Computed values

monoclinic ordered PtGe₀.₁₂₅Si₀.₈₇₅ (No. 6) (ε_biax = +1.2% in the (001) plane) was studied in vdW-DF-cx, where its density of states within about 0.4 eV of the Fermi energy equals 0.262 states/eV per atom.
tetragonal Al₃Ta₂N₃O₄ (No. 119) was studied in r2SCAN, where its density of states within about 0.4 eV of the Fermi energy equals 0.085 states/eV per atom.
monoclinic IrNi₃Si₄ (No. 9) ([001] axis strained uniaxially by +1.6%) was studied in PBEsol, where its density of states within about 0.4 eV of the Fermi energy equals 0.257 states/eV per atom, its strain energy Es equals 2.136 meV per atom and its tension-positive uniaxial stress equals 3.724 GPa.
Within r2SCAN, Ni (FM) (remark: doubtful: the average over energy may be far from the value at the Fermi level itself, and can even change the other way) is found to have a density of states within about 0.4 eV of the Fermi energy of 1.281 states/eV per atom and a spin polarization near EF of -78.05 %.
hexagonal ZrFe₆Ge₆ (No. 191) (spin-restricted) was studied in r2SCAN (remark: doubtful), where its density of states within about 0.4 eV of the Fermi energy equals 1.342 states/eV per atom.
Within r2SCAN+D3(BJ)-ATM, trigonal Ti₃Mo₃C₂N₄ (No. 164) is found to have a density of states within about 0.4 eV of the Fermi energy of 0.429 states/eV per atom.
Within PBEsol, tetragonal MnFeNi₆ (No. 123) (pressurized to 10 GPa) is found to have a density of states within about 0.4 eV of the Fermi energy of 0.903 states/eV per atom, a spin polarization near EF of -14.80 % and a largest local spin magnetic moment μ_spin of 3.044 μ_B.
rhombohedral Rh₃Te₈ (No. 148) (under uniaxial strain of -2.25% in the [11̄00] direction, other dimensions fixed) was studied in PBE, where its density of states within about 0.4 eV of the Fermi energy equals 0.336 states/eV per atom.